Calculated properties

r2SCAN gives PbSi7 [P3m1] (remark: doubtful; metallic, and in good metals electrons carry most of the heat; the lattice part leaves out scattering by electrons, so may be too high) a lattice thermal conductivity along the c axis at 300 K of 8.930 W/(m K). PBEsol predicts that silver(I) phosphide [Pmmn] has a lowest optical phonon at the zone centre (negative if imaginary) of -48.72 cm⁻¹. PBEsol gives RbLaSeTe [R3m] a lowest optical phonon at the zone centre (negative if imaginary) of 64.42 cm⁻¹, a mean lattice thermal conductivity at 300 K of 1.791 W/(m K), a lattice thermal conductivity across the c axis at 300 K of 2.131 W/(m K), a lattice thermal conductivity along the c axis at 300 K of 1.109 W/(m K) and a mean lattice thermal conductivity at 300 K with a single isotope of each element of 1.807 W/(m K). HSE06 predicts that NiLi3 [P4/mmm] (remark: doubtful: it relaxed to a cell whose proportions differ from the given one's by over 8%; without LO-TO splitting) has a highest zone-center phonon of 367 cm⁻¹. SOGGA gives TaMo2 [Fd-3m] a formation energy of 0.05 eV per atom. r2SCAN gives stannite Cu2ZnSiS4 [I-42m] a formation energy of -0.69 eV per atom. HSE06 predicts that magnesium dititanate [Cmcm] (on the lattice of MgHf2O5) has a theoretical smallest direct gap of 4.130 eV. Experiment gives unstrained MgTi2O5 (pseudobrookite, Cmcm) a band gap of 3.4 eV. PBEsol gives MgLaPd2Ga [I-4m2] a lowest optical phonon at the zone centre (negative if imaginary) of 82.69 cm⁻¹, a resistivity from phonons at 300 K (in the basal plane) of 24.85 μΩ cm, a resistivity from phonons at 300 K (along c) of 40.06 μΩ cm, an electron-phonon coupling constant λ of 0.546 and an electrons' mean free path at 300 K of 4.755 nm.